Calculated properties

formula; case; method; remark; binding energy referenced to interstitial hydrogen 8.3 Å inside the silicon (positive when bound, Fermi level at the silicon valence band edge) [eV]; binding energy E_b vs. H_i located 8.3 Å into the Si (E_F at mid-gap of Si, positive = bound) [eV]; binding energy relative to interstitial H at a depth of 8.3 Å in the Si (positive if bound) with the Fermi level at the Si conduction band minimum [eV]
B_Si with additional H near the SiO2/Si(001) interface of model 3; Si side of interface 1, d = 7.7 Å; r2SCAN; "one site in one model; not checked against measurements"; 0.90; 0.90; 0.47